Computed values

r2SCAN+D3(BJ) predicts that a (010)-oriented surface of ordered Ge$_{0.5}$Si$_{0.5}$O$_2$ [No. 65] (9.2 Å film) has a surface energy γ of 1.62 J/m2. PBE+D3(BJ) gives the (11-20) surface of Ga3Al2PAs4 [R3m] (8.1 Å film) (remark: doubtful: it includes the strain energy of another functional's geometry) a surface energy γ of 0.90 J/m2. HSE06@PBE predicts that a nanosheet of Re$_3$Se$_4$Cl [No. 2] (2 layers) has a conduction band minimum below the vacuum level of 4.92 eV. DFT (PBEsol) gives Ni [Fm-3m] a N(E) within ~0.4 eV of E$_F$ of 1.507 states/eV per atom, an electron spin polarization in an energy window around E$_F$ of -66.76 % and a maximum atom-resolved spin moment of 0.644 μB. In experiments on it, the ordered moment is 0.6 μB (fcc, for Ni, 0 K, neutron diffraction). DFT-LDA predicts that Zr$_2$TiSi$_3$O$_{12}$ [No. 3] has an alloy formation enthalpy from the P2 parent compounds TiSiO$_4$ and ZrSiO$_4$ of -16.65 meV per atom. AM05 gives Ti$_2$NbCN$_2$ [No. 71] a N(E) within ~0.4 eV of E$_F$ of 0.365 states/eV per atom. DFT (PBEsol) gives a (110) surface slab of gallium phosphide (GaP) (about 10 Å thick, with Sb for the outermost P) a mean distance to the closest neighbouring atom of 2.371 Å, a height difference Δz between the highest and lowest atoms of 8.887 Å and a shortest interatomic distance between a substituted site and the remainder of the film of 2.541 Å. r2SCAN meta-GGA predicts that the v$_{Ca}$[0] defect in LiCaN [No. 62] (24-atom cell, from the pure elements) has an energy of formation of 4.48 eV.